* In2O3 (space group Pbcn), -1.5% biaxial strain in the (100) plane: PBE strain energy 4.459 meV per atom, average in-plane stress (tensile positive) -3.524 GPa
* δ-titanium mononitride, -2% uniaxial strain along [001]: MEAM (force field) strain energy 7.698 meV per atom, uniaxial tensile stress (negative in compression) -13.27 GPa